Simulation summary

Calculations on tetragonal As1 Ge1 Li2 Mn2 (#99) (double counting: fixed, bands: r2scan, kelvin: 600, wavelength: 5000) with r2SCAN+DMFT at 600 K with no U on the anions and a fixed double counting yield a paramagnet's gap in DMFT's optics of 0.0 eV, a reflectance at 5000 nm by DMFT of 71 %, an absorption coefficient at 5000 nm by DMFT of 16.2 per μm, a weight of the conductivity under 0.5 eV by DMFT, as a share of the bands' of 69 %, a solar absorptance of a flat surface by DMFT of 52 % and a daylight transmittance of a metal's 10 nm film by DMFT of 35 %. Calculations on Tc5Si3 (P4/mmm) with r²SCAN yield a bulk modulus of 288 GPa.